{"formula": "dissociation of adsorbed CH3OH into adsorbed CH3O and H on F-precovered Mo(110) (10.7 F atoms per nm²)", "case": "A = 1.12 nm²", "xc": "rev-vdW-DF2", "remark": "this method missed its lab check on clean surfaces' barriers; the layer has a lower arrangement that the search missed; the barrier may be too high, as the path starts above the reactants' lowest state; counts from the reactant's rearranged layer; the top may be too high, as its layer is in a higher form than the reactant's; any barrier to entering the layer is left out", "saddle-point energy with respect to the gaseous reactant [eV]": -0.28}
{"formula": "initially clean monoclinic HfO2(-111) with 1.5 O per nm² each replaced by 2 Cl", "case": "cell area 1.31 nm²", "xc": "HSE06//r2SCAN+rVV10", "highest occupied state of the slab relative to the vacuum level [eV]": -8.03, "slab EC relative to the vacuum level [eV]": -2.54}
{"formula": "amorphous Si3N4 surface with 4.3 NH2 nm⁻² and 4.3 NH nm⁻²", "case": "reaction N-H* + HfCp2Me2 → N-Hf(C5H5)2Me* + CH4 (HfCp2Me2 = bis(cyclopentadienyl)dimethylhafnium), 10 Pa gas pressure, 1.16 nm² cell", "xc": "transition-state theory on HSE06-D3(BJ)//r2SCAN+rVV10", "remark": "r2SCAN+rVV10 missed its lab check on sticking probabilities; its edge-sharing tetrahedra may be unusually reactive; one patch of a glass that a learned potential made; the slab has a lower form", "log10(r_net / s⁻¹) per site at 150 °C, competing reactions neglected": -2.5, "log10(r_net / s⁻¹) per site at 250 °C, competing reactions neglected": -2.6, "log10(r_net / s⁻¹) per site at 350 °C, competing reactions neglected": -2.7, "log10(r_net / s⁻¹) per site at 450 °C, competing reactions neglected": -2.7}
{"formula": "an extra Bi atom in amorphous Al2O3", "case": "charge +2, Fermi level at mid-gap, mean over cells' lowest sites", "xc": "HSE06 on r2SCAN geometries", "remark": "not checked against measurements; a learned potential made the glass", "solution energy relative to an isolated Bi atom [eV]": 0.66}